Computed values

At the MACE-MPA-0 (machine-learned potential) level, Li2TaNbS6 in R3, no. 146 (remark: without LO-TO splitting) shows a top optical phonon of 437 cm-1.
At the DFT-PBEsol level, Li2CdSiO4 in C2/m, no. 12 ((001) in-plane biaxial strain of +2.4%) shows a lattice constant a of 9.905 Å, a lattice constant b of 2.895 Å, a lattice constant c of 5.614 Å, a density of 4.530 g/cm³, a mean distance to the nearest neighbour of 1.914 Å and a shortest distance from Si to its first shell of neighbours of 1.756 Å.
According to SCAN, VNiSi in F-43m, no. 216 has a density of states within about 0.2 eV of the Fermi level of 1.032 states/eV per atom, a mean Fermi velocity of 1.731 10⁵ m/s, a spin polarisation near the Fermi level of 91.35 % and a largest spin moment on one atom of 0.874 μB.
As measured, Cu2O (Pn-3m) has an electron mass of 1 m_e. According to DFT-r2SCAN, dicopper oxide (Cu2O) in Pn-3m, no. 224 has a mean electron mass of 0.92 m_e.
At the revPBE level, a nanosheet of zirconium(IV) sulfide (ZrS2) shows a calculated band gap of 1.27 eV.
According to DFT-PBEsol, Pt3PdGe2Si2 in Pm, no. 6 ((001) in-plane biaxial strain of +1%) has a volume of 15.6 Å³/atom.
At the GW (G₀W₀@PBE) level, HfZrGe2O8 in C2/m (+0.5% uniaxial strain along [010]) shows a calculated smallest direct gap of 2.922 eV.
According to DFT (LDA), AgIn2 in Fm-3m, no. 225 has a density of states within about 0.2 eV of the Fermi level of 0.343 states/eV per atom and a mean Fermi velocity of 12.77 10⁵ m/s.
According to DFT-PBE, AlB2-type yttrium diboride in P6/mmm, no. 191 ((0001) in-plane biaxial strain of +1.6%) has a density of states within about 0.2 eV of the Fermi level of 0.313 states/eV per atom, a mean Fermi velocity of 6.048 10⁵ m/s, an energy relative to the unstrained cell of 6.884 meV/atom and a mean in-plane stress, positive in tension of 5.965 GPa.
At the DFT-PBEsol level, Ga2Al5As7 in C2, no. 5 ((100) in-plane biaxial strain of -1.5%) shows a mean electron mass of 0.33 m_e.
According to PET-OMAD-S (machine-learned potential), TaNb4C5 in R-3m, no. 166 ((0001) in-plane biaxial strain of +1.5%) has a volume of 11.2 Å³/atom.
At the HSE06@PBE level, La3YO6 in P3m1, no. 156 shows a calculated smallest direct gap of 5.929 eV.